r²SCAN+D3(BJ) run on Cu2SnBr6 (copper tin bromide), neutral Sn-on-Cu antisite defect in a sheet, 36-atom cell (remark: doubtful) finished: total spin moment ms of the cell = 0.200 μB, max. atomic spin moment ms = 0.016 μB
HSE06 run on intermetallic CaMgAgAu4 (I-4m2) finished: formation energy per atom = -0.5 eV per atom
PET-OMat-S+D3(BJ) (machine-learned potential) run on YSc2H3I6 (Cm) finished: volume per atom = 24 Å^3/atom
SevenNet-0 (machine-learned potential) run on SrLaCuTe3 (P-1), neutral La-on-Sr antisite, 36-atom cell, from the pure elements finished: defect formation enthalpy ΔHf = -0.2 eV
r²SCAN+rVV10 run on AuSi7C8 (P1), middle pair (remark: doubtful: it includes the strain energy of another functional's geometry) finished: pair association energy (negative favors association) = 0.015 eV
rVV10 run on Ga6Se5S (Cm), 2D sheet, 1 layer finished: formation energy per atom = -0.5 eV per atom
r2SCAN run on Ba3GaO5 (barium gallium oxide) (I4/mcm), neutral Ga vacancy, 36-atom cell, from the pure elements finished: defect formation enthalpy ΔHf = 6.0 eV
PBEsol run on intermetallic HfPdSn (P63mc), substitutional Mo impurity at the Hf site, 1 in 12 finished: substitution energy E_sub = 2.5 eV
PBEsol run on ε-titanium monoxide, substitutional Ge impurity at the Ti site (6-fold site), 1 in 18 finished: DOS within ~0.4 eV of EF = 0.189 states/eV per atom
r2SCAN run on Fe4Sb4Se3S (P1) finished: mixing energy relative to FeSbSe and FeSbS in the P21/c structure = 7.568 meV/atom
PBEsol run on CeScSb (I4/mmm), (001) surface, 8.1 Å film finished: DOS within ~0.2 eV of EF = 3.951 states/eV per atom, spin polarization P close to the Fermi level = 70.54 %, max. atomic spin moment ms = 1.224 μB
r²SCAN+rVV10 run on VPd3 (Pm-3m), Ni substituting for Pd, 1 in 24 (remark: doubtful) finished: total spin moment ms of the cell = 10.55 μB
r²SCAN+D3(BJ) run on InSb3STe5 (Cm), 2D sheet, 3 layers finished: average nearest-neighbour interatomic distance = 2.859 Å, distance between the outermost atomic planes = 27.43 Å, average layer-to-layer distance = 10.13 Å
r2SCAN run on SrMgPt2Si2 (P-3m1), neutral Si vacancy, 54-atom cell finished: DOS within ~0.4 eV of EF = 0.365 states/eV per atom
optB88-vdW run on W4S7Te (Pm), I substituting for S (site 6 of 7), 1 in 28 (remark: doubtful: it includes the strain energy of another functional's geometry) finished: substitution energy E_sub = 2.7 eV
LDA run on Ti3VGe4Si4 (C2), neutral Ge vacancy (next to 3 Ge, 2 Si, 2 Ti and 3 V), 36-atom cell finished: DOS within ~0.4 eV of EF = 0.450 states/eV per atom
PET-OMat-S (machine-learned potential) run on intermetallic V3WCr (001) (C2/m), 5.8 Å film finished: E_surf = 2.9 J/m²
r2SCAN run on intermetallic IrPt3 (111) (Pm-3m), 13.5 Å film (remark: doubtful) finished: DOS within ~0.2 eV of EF = 1.621 states/eV per atom
HSE12s run on Zn2SiGeP4 (I-4) finished: electron band mass = 0.65 m_0
HSE06 run on Te2Se, neutral Se-on-Te antisite (3-fold site) in a sheet, 48-atom cell finished: distance between the outermost atomic planes = 3.460 Å, average outward movement of the atoms coordinating the defect site = -0.009 Å, maximum host-atom displacement = 0.068 Å
r2SCAN run on NiAgIn4 (P4/mmm), neutral Ni vacancy, 24-atom cell finished: average outward movement of the atoms coordinating the defect site = 0.000 Å, maximum host-atom displacement = 0.008 Å
HISS run on Ti3ZnC (titanium zinc carbide) (R-3m) finished: calculated band gap = 0.0 eV
LDA run on RbLiO (rubidium lithium oxide) (Pnma), (100) surface, 9.7 Å film finished: valence band maximum below the vacuum level = 2.7 eV
LDA run on potassium ferrite (I-42d), substitutional Mn impurity at the Fe site, 1 in 8 finished: calculated largest spacing between adjacent energy levels near the Fermi level = 0.819 eV, calculated energy separation between the highest filled and lowest empty states = 0.819 eV
GFN1-xTB (tight binding) run on Nb5Se4 (niobium selenide) (I4/m), substitutional Pt impurity at the Nb site (12-fold site), 10% Pt finished: DOS within ~0.4 eV of EF = 1.432 states/eV per atom
LDA run on Ga6P3As2Sb (Pmm2), neutral Ga vacancy (site 3 of 6), 24-atom cell, from the pure elements (remark: doubtful: it includes the strain energy of another functional's geometry) finished: defect formation enthalpy ΔHf = 4.0 eV
revM06 run on Ge7S3Se2Te2 (Cm), neutral Se-on-Te antisite defect (site 2 of 2), 42-atom cell (remark: doubtful) finished: calculated largest spacing between adjacent energy levels near the Fermi level = 1.923 eV, calculated energy separation between the highest filled and lowest empty states = 1.923 eV
r2SCAN run on wurtz-stannite Cu2HgSiS4, substitutional Fe impurity at the Cu site, 1 in 8 finished: total spin moment ms of the cell = 3.074 μB, max. atomic spin moment ms = 2.780 μB
HSE06 run on RbLi2BiCl6 (rubidium lithium bismuth chloride) (R-3) finished: calculated largest spacing between adjacent energy levels near the Fermi level = 4.778 eV, calculated energy separation between the highest filled and lowest empty states = 4.778 eV
r2SCAN run on In2Si2O7 (C2/m), Ge substituting for O (site 3 of 3), 1 in 28 finished: calculated largest spacing between adjacent energy levels near the Fermi level = 1.509 eV, calculated energy separation between the highest filled and lowest empty states = 1.509 eV
HSE06 run on Pb8S6SeTe (P2/m) finished: calculated largest spacing between adjacent energy levels near the Fermi level = 0.759 eV, calculated energy separation between the highest filled and lowest empty states = 0.759 eV
HSE06 run on ScGa2N3 (scandium gallium nitride) (Cmc21), (010) surface, 8.6 Å film finished: calculated smallest direct gap = 3.045 eV